CuMnSb (I4̄m2), -4.5% [100] uniaxial strain, lateral dimensions fixed / DFT (PBEsol) / magnetization M 0.0 μB/atom
Re₃Fe₃Pt₂ (Amm2), -3% axial strain in the [001] direction / DFT (PBE) / magnetization M 0.5 μB/atom
WReTe₄ (P6̄m2) / r2SCAN meta-GGA / magnetization M 0.2 μB/atom
NbMnPb (P6̄2m), lattice fixed to that of NbMnGe / LAK / magnetization M 0.9 μB/atom